Simulation summary

Task: estimate the HSE result for HfSi2 (hafnium disilicide) in #180 (using the TiSi2 cell parameters).
Answer: density of states within about 0.2 eV of the Fermi energy 0.253 states/eV per atom

Q: What does optB88-vdW give for HfCo3B2 in #191?
A: The density of states within about 0.2 eV of the Fermi energy is 0.491 states/eV per atom.